Computed values

| Compound | Symmetry | Case | expt. | Functional | Remark | Result |
|---|---|---|---|---|---|---|
| In4P2BiSb | Cm | - | - | DFT-PBE | - | energy of formation -0.07 eV/atom |
| Zn2PI | Cm | - | - | DFT-PBE | - | density of states within about 0.2 eV of the Fermi level 0.092 states/eV per atom |
| ordered NaBr0.25Cl0.75 | Pm-3m | ε_biax = +1.5% in the (001) plane | - | revPBE+D3(BJ) | - | energy relative to the unstrained cell 2.150 meV/atom; mean in-plane stress, positive in tension 0.964 GPa |
| KLaO6Ti2 | Pmm2 | - | - | DFT-PBE | doubtful | hole mass (harmonic mean over directions) 1.323 m_e |
| In | I4/mmm | - | - | PBE+D3(BJ) | - | density of states within about 0.2 eV of the Fermi level 0.447 states/eV per atom; mean Fermi velocity 14.94 10⁵ m/s |
| ordered In0.5Ga0.5N | P-4m2 | +3% uniaxial strain parallel to [001] | - | DFT-PBEsol | - | energy relative to the unstrained cell 4.627 meV/atom; uniaxial stress, positive in tension 3.995 GPa |
| Cs2HgSe | Fm-3m | - | - | vdW-DF-C09 | - | calculated band gap 1.84 eV |
| gamma-N3Nb4 | - | - | a = 4.386, c = 8.683 Å (γ); NbN0.75 (alloy, tetragonal, I4/mmm): density 8.32 g/cm³ (300 K, 42.9 at.% N) | DFT-PBEsol | - | lattice constant a 4.352 Å; lattice constant c 8.570 Å; density 8.462 g/cm³; mean distance to the nearest neighbour 2.152 Å; shortest distance from N to its first shell of neighbours 2.143 Å; longest distance from N to its first shell of neighbours 2.176 Å |
| GePbSn2 | Pmm2 | - | - | PBE+D3(BJ) | - | density of states within about 0.2 eV of the Fermi level 0.154 states/eV per atom; mean Fermi velocity 6.075 10⁵ m/s |
| CaLa2S4 | I-42d | - | CaLa2S4 (Th3P4 type, I-43d): density 4.52 g/cm³ (X-ray) | DFT-r2SCAN | - | lattice constant a 8.686 Å; lattice constant c 8.750 Å; density 4.489 g/cm³; mean distance to the nearest neighbour 2.885 Å |
| ordered Sn0.5Ge0.125Si0.375 | R3m | under biaxial strain of +1% in the (0001) plane, other dimensions fixed | - | PET-OMat-S (machine-learned potential) | - | energy relative to the unstrained cell 1.627 meV/atom; mean in-plane stress, positive in tension 0.899 GPa |
| AlBIn2N4 | Cm | - | - | mBJ | - | calculated band gap 1.41 eV |
| Ag2Cu3InSn2 | Pm | - | - | PET-MAD-S 1.6 (machine-learned potential) | - | bulk modulus 80 GPa |
| RuH3 | R-3c | at 12 GPa | - | DFT-r2SCAN | - | density of states within about 0.2 eV of the Fermi level 0.209 states/eV per atom; largest spin moment on one atom 0.002 μB |
| CuO6Pb2Zn | R3 | - | - | DFT-PBE | - | volume 12.7 Å³/atom |
| ordered Si2.75Ge0.25N4 | P1 | - | - | SevenNet-l3i5+D3(BJ) (machine-learned potential) | - | bulk modulus 219 GPa |